{"compound": "triclinic Hf₁₅O₃₂Tc", "space_group": "P1", "method": "DFT (r2SCAN)", "volume [Å³ per atom]": 11.5}
{"compound": "tetragonal InO", "space_group": "I4/mmm", "method": "the study of doping limits (r2SCAN, against HSE06's band edges)", "n-type doping limit below the conduction-band bottom [eV]": -1.48, "p-type doping limit above the valence-band top [eV]": 0.67, "lower doping limit [eV]": -1.48}
{"compound": "orthorhombic N₆TiZr₅", "space_group": "Cmcm", "method": "DFT (r2SCAN)", "bulk modulus [GPa]": 257}
{"compound": "A15 SnTa₃", "system": "no spin", "method": "DFT (r2SCAN)", "density [g/cm³]": 14.82, "cohesive energy [eV/atom]": 6.87, "states at Fermi level [per eV per atom]": 1.207}
{"compound": "triclinic Ca₄HfN₄", "space_group": "P1̄", "method": "hybrid DFT (HSE06)", "calculated least direct gap [eV]": 2.30}
{"compound": "ThCr2Si2-type Ir₂Si₂Sm", "method": "DFT (r2SCAN)", "bulk modulus [GPa]": 180}
{"compound": "tetragonal Bi₂CTb₄", "space_group": "I4/mmm", "method": "DFT (r2SCAN)", "energy of formation [eV per atom]": -0.82}
{"compound": "trigonal Cl₃La₄Te₂", "space_group": "P3̄m1", "method": "r2SCAN+rVV10", "surface energy of the lowest termination of the easiest face [J/m²]": 0.12, "work function of the lowest termination of the easiest face [eV]": 3.34}